NaLiTi3O7 (Fmmm): theory against experiment

Density
- experiment: 3.577 g/cm³ (orthorhombic Fmmm, X-ray diffraction)
- calculated, r²SCAN: 3.6 g/cm³